Computed values

compound	symmetry	functional	remark	mixing enthalpy with respect to R-3m Co2Ag3Cu3 and R-3m Ru2Ag3Cu3 [meV per atom]
monoclinic Co3RuAg6Cu6	Pm, monoclinic	r²SCAN	doubtful	-3.777